{"formula": "InAlAsSb", "sg": "R3m", "xc": "DFT-r2SCAN", "N(E) within ~0.4 eV of E_F [states/eV per atom]": 0.372}
{"formula": "AgInSn", "sg": "Cm", "case": "(010) surface, 8.5 Å film", "xc": "DFT-PBE", "surface energy σ [J/m²]": 0.28}